Computed values

[r²SCAN] B24Ca54Si15Zr7 metallic glass (remark: a learned potential made the glass; this method failed its lab check): total thermal conductivity (600 K) = 4.75 W/(m K)
[HSE] a-Hf0.1818Si0.1818N0.1818O0.4545, tin-for-silicon substitution (remark: this method missed its lab check in oxides; a learned potential made the glass; often inside a band): standard deviation over sites of the vertical level above valence band (charge -1 to -2) = 0.83 eV
[r²SCAN+rVV10] a-Ag20Ge19S50Si11 (remark: a learned potential made the glass): harmonic heat capacity (500 K) = 0.439 J/(g K), harmonic heat capacity (600 K) = 0.444 J/(g K)
[r²SCAN] B18Fe70P5Si7 metallic glass (remark: a learned potential made the glass): density = 6.981 g/cm³, mean coordination = 12.095, mean bond length = 2.476 Å, formation energy = -0.069 eV/atom
[r²SCAN+rVV10] a-Sn0.69Ga0.31O1.845 (remark: a learned potential made the glass): Cahill-Pohl minimum thermal conductivity at 300 K = 1.0 W/(m K), Cahill-Pohl minimum thermal conductivity at high temperature = 1.2 W/(m K), longitudinal speed of sound = 5.45 km/s, transverse speed of sound = 2.82 km/s
[r²SCAN+rVV10] a-As10Ge40S7Te43 (remark: a learned potential made the glass; this method failed its lab check; its conductivities tend to be low): Allen-Feldman thermal conductivity (600 K) = 0.152 W/(m K)
[r²SCAN+rVV10] a-S34Sb19Se47 (remark: a learned potential made the glass; its conductivities tend to be high): Cahill-Pohl minimum thermal conductivity at 300 K = 0.27 W/(m K), Cahill-Pohl minimum thermal conductivity at high temperature = 0.28 W/(m K), longitudinal speed of sound = 2.26 km/s, transverse speed of sound = 1.21 km/s
[r²SCAN+rVV10] amorphous Si72Ca17Y11 oxynitride with 39% N (remark: a learned potential made the glass): mean Born charge (Ca) = 2.43 e, mean Born charge (N) = -2.27 e, mean Born charge (O) = -1.94 e, mean Born charge (Si) = 3.17 e, mean Born charge (Y) = 3.62 e
[r²SCAN+rVV10] a-As22Ge29Te49 (remark: a learned potential made the glass; its conductivities tend to be high): Cahill-Pohl minimum thermal conductivity at 300 K = 0.28 W/(m K), Cahill-Pohl minimum thermal conductivity at high temperature = 0.29 W/(m K), longitudinal speed of sound = 2.42 km/s, transverse speed of sound = 1.33 km/s
[r²SCAN+rVV10] a-Ge44Sb20Se36 (remark: a learned potential made the glass; this method failed its lab check; its conductivities tend to be low): Allen-Feldman thermal conductivity at 300 K = 0.187 W/(m K), thermal diffusivity at 300 K = 0.130 mm²/s
[r²SCAN+rVV10] a-As6Ga18Te76 (remark: a learned potential made the glass; this method failed its lab check; its conductivities tend to be low): Allen-Feldman thermal conductivity (100 K) = 0.122 W/(m K), Allen-Feldman thermal conductivity (150 K) = 0.126 W/(m K), Allen-Feldman thermal conductivity (200 K) = 0.128 W/(m K), Allen-Feldman thermal conductivity (250 K) = 0.128 W/(m K), Allen-Feldman thermal conductivity (400 K) = 0.129 W/(m K), Allen-Feldman thermal conductivity (500 K) = 0.129 W/(m K)
[r²SCAN+rVV10] a-As14S12Si26Te48 (remark: a learned potential made the glass; this method failed its lab check; its conductivities tend to be low): Allen-Feldman thermal conductivity at 300 K = 0.110 W/(m K), thermal diffusivity at 300 K = 0.0974 mm²/s
[r²SCAN+rVV10] amorphous Si54H46 at 1.704 g/cm³ (remark: a learned potential made the glass): mean Born charge (H) = -0.52 e, mean Born charge (Si) = 0.45 e
[r²SCAN+rVV10] a-Si0.91B0.09 (2.336 g/cm3) (remark: a learned potential made the glass): harmonic heat capacity (500 K) = 0.860 J/(g K), harmonic heat capacity (600 K) = 0.882 J/(g K)
[r²SCAN+rVV10] a-P14Se86 (remark: a learned potential made the glass): mean Born charge (P) = 1.71 e, mean Born charge (Se) = -0.28 e
[r²SCAN+rVV10] a-Zr0.57Mg0.29La0.14O1.64 (remark: a learned potential made the glass): mean Born charge (La) = 4.19 e, mean Born charge (Mg) = 2.12 e, mean Born charge (O) = -2.45 e, mean Born charge (Zr) = 4.94 e